First-principles data

Task: estimate the GGA-PBEsol result for cubic TaTiW2 (Fm-3m, cubic).
Answer: V/N 16.0 Å3/atom

Q: What does PET-OMat-S (machine-learned potential) give for cubic VFe3 (Pm-3n, cubic)?
A: The formation energy is -0.06 eV/atom.